DFT results

| crystal | space group | functional | result | measured |
|---|---|---|---|---|
| GdCoPbSi2 | Fmm2 | DFT-PBEsol | lattice parameter along the a axis 6.045 Å; cell length b 6.046 Å; c-axis length 10.07 Å; volumetric mass density 8.657 g/cm^3; mean nearest-neighbour distance 2.461 Å | - |
| Mn2B | Fddd | DFT (r2SCAN) | lattice parameter along the a axis 4.101 Å; cell length b 7.077 Å; c-axis length 14.16 Å; volumetric mass density 7.799 g/cm^3; mean nearest-neighbour distance 2.106 Å; smallest first-neighbour distance of manganese 2.132 Å | density 7.19 g/cm³ (orthorhombic, FeCrB type, single crystal, X-ray diffraction) |